Si(100)-(2×1) with 0.5 ML NH2 and 0.5 ML H (one of each on every dimer, NH2 all on one side of the row), band of the Si-N stretch of NH2 bonded to Si (mixed with the motion of the slab's own bonds; 2 modes per cell) at the reacting site before the step N-H* + HfCl4 → N-HfCl3* + HCl, 1.2 nm² surface cell; r²SCAN+rVV10; mean bond length ⟨r⟩ of the stretching bonds 1.743 angstrom; Cartesian harmonic force constant k coupling the two atoms along their bond 19.9 eV/Å²; weight of the assigned motion in the band 74 %
α-cristobalite SiO2(101) with 4.9 single silanols per nm², band of the O-H stretch of weakly hydrogen-bonded OH bonded to Si (one mode per cell) at the reacting site after the step O-HfCl3* + N2H4 → O-HfCl2(NHNH2)* + HCl (earlier: HfCl4 binds at O-H and loses Cl as HCl), 1.6 nm² cell; r²SCAN+rVV10 (remark: the product may have lower forms); mean bond length ⟨r⟩ of the stretching bonds 0.965 angstrom; Cartesian harmonic force constant k coupling the two atoms along their bond 48.0 eV/Å²; dHB(H···Cl) 2.48 angstrom
β-Si3N4(0001) with 6.0 NH2/nm² and 6.0 NH/nm², band of the antisymmetric N-H stretch of weakly hydrogen-bonded NH2 bonded to Hf and Si (one mode per cell) at the reacting site before the step N-HfCl3* + NH3 → N-HfCl2(NH2)* + HCl (earlier: HfCl4 binds at N-H and loses Cl as HCl), 1.5 nm² surface cell; rev-vdW-DF2; mean bond length ⟨r⟩ of the stretching bonds 1.023 angstrom